DFT results

When the BaRh₂Sb(101̄0) surface (R3̄m, #166) (3.9 Å film) is calculated with HSE06, the calculated band gap is 0.0 eV.